Simulation summary

formula & space group & method & result \\
\hline
rhombohedral SrCaPtAl & R3m, No. 160 & r²SCAN+rVV10 & electrons per atom (filled shells, Pt 5d) 9.3; band centre from the Fermi level (filled shells, Pt 5d) -3.61 eV; electrons per atom (filled shells, Al 3p) 2.6; band centre from the Fermi level (filled shells, Al 3p) -2.61 eV \\
rhombohedral Y₄AuZn₂Al & R-3m, No. 166 & r²SCAN & plasma frequency 3.66 eV; rms Fermi velocity 4.47 ×10⁵ m/s; resistivity times mean free path 17.4 ×10⁻¹⁶ Ω m²; lowest plasma frequency 3.40 eV; highest plasma frequency 3.79 eV; resistivity times mean free path along best axis 16.1 ×10⁻¹⁶ Ω m² \\
Nb5W4 & I4/mmm & r²SCAN & mean Bader basin volume (Nb) 15.4 Å³; mean Bader basin volume (W) 18.9 Å³ \\
tetragonal Cs₄MnSbCl₁₂ & P4/mmm, No. 123 & r²SCAN+U+rVV10 & distance to the next valence band of its spin 0.76 eV \\
tetragonal YSc₂ZrSb₂ & I4mm, No. 107 & r²SCAN & volume 24.1 Å³ per atom \\
triclinic Ag₃Au₄Ga₄ & P-1, No. 2 & r²SCAN & reflectance (450 nm) 71 %; reflectance (550 nm) 72 %; reflectance (633 nm) 74 %; reflectance (650 nm) 75 % \\
rhombohedral Ag₆BiBr₁₂ & R-3, No. 148 & r²SCAN+rVV10 & band centre from the Fermi level (filled shells, Br 4p) -2.49 eV \\
CaNi4Sn12 & Im-3 & r²SCAN & states at the Fermi level per eV per atom of its element (Ca 3d) 0.28; states at the Fermi level per eV per atom of its element (Ni 3d) 0.26; states at the Fermi level per eV per atom of its element (Sn 5s) 0.050; states at the Fermi level per eV per atom of its element (Sn 5p) 0.42 \\